Computed values

Q: What does HSE06 give for a Ga3MgNi4(10-10) slab (R-3m) (4.7 Å film) (remark: doubtful: the cells may differ in a second way, such as a distortion that only some of them made, so their differences needn't come from the stated change)?
A: The WF is 3.80 eV.